First-principles data

Task: estimate the hybrid DFT (HSE06) result for the O self-interstitial neighboring a Sn dopant on a Hf site in m-hafnium oxide (remark: the host may rearrange around Sn_Hf–O_i(-4)).
Answer: complex binding energy for Fermi level at the conduction band minimum (> 0 is attractive) -0.13 eV